Simulation summary

aqueous [MoO3(C2H3O2)(C2H4O2)]⁻, octahedral, singlet, ligand bound by 3 carboxyl O, protonated at carboxyl O; ligand, in any protonation state: acetate by ωB97M-V/SMD//B3LYP-D4 with 12 explicit outer waters → total intrinsic atomic orbital charge on the outer waters -0.36 e
[MoO₂(C₃H₄O₃)(OH)(H₂O)]⁻ in aqueous solution, octahedral, singlet, ligand bound by 1 alcohol O and 1 carboxyl O; ligand, in any protonation state: L-lactate by ωB97M-V/SMD//B3LYP-D4 with 12 explicit outer waters → total intrinsic atomic orbital charge on the outer waters -0.16 e
[La(C₆H₄O₂)(H₂O)₆]⁺ cation in water, dodecahedral, singlet, ligand bound by 2 phenolic O; ligand, in any protonation state: catecholate by ωB97M-V/SMD//B3LYP-D4 with 12 explicit outer waters → total intrinsic atomic orbital charge on the outer waters 0.12 e
[GeF₃]⁻ in aqueous solution, trigonal pyramidal, singlet by ωB97M-V/SMD//B3LYP-D4 with 12 explicit outer waters → total intrinsic atomic orbital charge on the outer waters -0.25 e
[MoF₂(H₂O)₄]⁺ cation in water, octahedral, quartet by ωB97M-V/SMD//B3LYP-D4 with 12 explicit outer waters → total intrinsic atomic orbital charge on the outer waters 0.50 e
water-solvated [Hf(SO₃)(OH)₂(H₂O)₃] complex, pentagonal bipyramidal, singlet, ligand bound by 2 O; ligand, in any protonation state: sulfite by ωB97M-V/SMD//B3LYP-D4 with 12 explicit outer waters → total intrinsic atomic orbital charge on the outer waters 0.09 e
aqueous [Ru(C6H4O2)(OH)(H2O)3], octahedral, doublet, ligand bound by 2 phenolic O; ligand, in any protonation state: catecholate by ωB97M-V/SMD//B3LYP-D4 with 12 explicit outer waters → total intrinsic atomic orbital charge on the outer waters 0.02 e
aqueous [PtCl3(H2O)]⁻, square planar, singlet by ωB97M-V/SMD//B3LYP-D4 with 12 explicit outer waters → total intrinsic atomic orbital charge on the outer waters -0.11 e
aqueous species Au(C₂H₈N₂)(H₂O)₂³⁺, square planar, singlet, ligand bound by 2 amine N; ligand, in any protonation state: ethylenediamine by ωB97M-V/SMD//B3LYP-D4 with 12 explicit outer waters → total intrinsic atomic orbital charge on the outer waters 0.70 e
[CoF₄(H₂O)₂]⁻ in aqueous solution, octahedral, singlet by ωB97M-V/SMD//B3LYP-D4 with 12 explicit outer waters → total intrinsic atomic orbital charge on the outer waters -0.13 e
[TiF₄(H₂O)₂]⁻ in aqueous solution, octahedral, doublet by ωB97M-V/SMD//B3LYP-D4 with 12 explicit outer waters → total intrinsic atomic orbital charge on the outer waters -0.07 e
[Ru(P₂O₇)(H₂O)₄]⁻ in aqueous solution, octahedral, doublet, ligand bound by 2 phosphoryl O; ligand, in any protonation state: pyrophosphate by ωB97M-V/SMD//B3LYP-D4 with 12 explicit outer waters → total intrinsic atomic orbital charge on the outer waters -0.06 e
water-solvated [Ti(C₄H₆NO₄)(OH)₃(H₂O)] complex, octahedral, singlet, ligand bound by 1 amine N and 1 carboxyl O, protonated at carboxyl O; ligand, in any protonation state: L-aspartate by ωB97M-V/SMD//B3LYP-D4 with 12 explicit outer waters → total intrinsic atomic orbital charge on the outer waters 0.01 e
water-solvated [AsCl₂(OH)] complex, trigonal pyramidal, singlet by ωB97M-V/SMD//B3LYP-D4 with 12 explicit outer waters → total intrinsic atomic orbital charge on the outer waters 0.02 e
[SnCl₂(OH)₃(H₂O)]⁻ in aqueous solution, octahedral, singlet by ωB97M-V/SMD//B3LYP-D4 with 12 explicit outer waters → total intrinsic atomic orbital charge on the outer waters -0.16 e
[In(H₃SiO₄)(H₂O)₅]²⁺(aq), octahedral, singlet, ligand bound by 1 O, protonated at O ×3; ligand, in any protonation state: silicate by ωB97M-V/SMD//B3LYP-D4 with 12 explicit outer waters → total intrinsic atomic orbital charge on the outer waters 0.80 e
aqueous [CoCl4(H2O)2]⁻, octahedral, singlet by ωB97M-V/SMD//B3LYP-D4 with 12 explicit outer waters (remark: a closed shell was kept, though an open one is lower) → total intrinsic atomic orbital charge on the outer waters -0.02 e
[Ni(C₅H₁₀NO₂S)(H₂O)₃]⁺ cation in water, octahedral, triplet, ligand bound by 1 amine N, 1 carboxyl O and 1 thioether S; ligand, in any protonation state: L-methioninate by ωB97M-V/SMD//B3LYP-D4 with 12 explicit outer waters → total intrinsic atomic orbital charge on the outer waters 0.10 e
aqueous [Zn(C3H4N2)(OH)(H2O)3]⁺, trigonal bipyramidal, singlet, ligand bound by 1 ring N, protonated at ring N; ligand, in any protonation state: pyrazole by ωB97M-V/SMD//B3LYP-D4 with 12 explicit outer waters → total intrinsic atomic orbital charge on the outer waters 0.13 e
[Ni(C₂H₄N₄)(OH)(H₂O)₄]⁺ cation in water, octahedral, triplet, ligand bound by 1 ring N, protonated at ring N; ligand, in any protonation state: 3-amino-1,2,4-triazole by ωB97M-V/SMD//B3LYP-D4 with 12 explicit outer waters → total intrinsic atomic orbital charge on the outer waters 0.21 e
aqueous [Ag(C2O4)(H2O)2]⁻, roughly tetrahedral, singlet, ligand bound by 2 carboxyl O; ligand, in any protonation state: oxalate by ωB97M-V/SMD//B3LYP-D4 with 12 explicit outer waters → total intrinsic atomic orbital charge on the outer waters -0.15 e